Calculated properties

According to HSE06, the (100) surface of SrAuZn2Sn in I4mm (6.7 Å film) (remark: doubtful: it includes the strain energy of another functional's geometry) has a surface energy of 0.81 J/m2.

At the r2SCAN level, InRhO3 perovskite(001) (10.5 Å thick film) shows a surface energy of 1.65 J/m2.

At the PET-OMat-S (machine-learned potential) level, LaIn3Bi2(001) in #15 (18.4 Å thick film) shows a surface energy of 0.29 J/m2.

At the HSE06 level, TaNbInC(11-20) in #187 (7.9 Å thick film) (remark: doubtful: it includes the strain energy of another functional's geometry) shows a surface energy of 2.45 J/m2.

At the HSE06 level, NaCd2InS4(100) in #121 (6.0 Å thick film) shows a surface energy of 0.54 J/m2.

According to HSEsol, Y8FeGa2(110) in #12 (14.3 Å thick film) (remark: doubtful: it includes the strain energy of another functional's geometry) has a surface energy of 1.14 J/m2.

According to PET-MAD-S 1.6 (machine-learned potential), La2RhAs2(11-20) in #194 (8.5 Å thick film) has a surface energy of 1.11 J/m2.

At the HSE06 level, RbNiInCl6(11-20) in #149 (12.7 Å thick film) shows a surface energy of 0.17 J/m2.

According to OFR2, the (100) surface of SrPdIn4 in P21/m (8.8 Å film) (remark: doubtful: it includes the strain energy of another functional's geometry) has a surface energy of 0.84 J/m2.

At the r2SCAN level, the (110) surface of VMo in Fd-3m (8.6 Å film) shows a surface energy of 2.89 J/m2.

According to MEAM (force field), the (101) surface of MnFe4Ni5 in P4/m (8.9 Å film) has a surface energy of 2.35 J/m2.

According to r2SCAN, ordered Mg0.2Cd0.4Zn0.4S(010) in #8 (5.9 Å thick film) has a surface energy of 0.55 J/m2.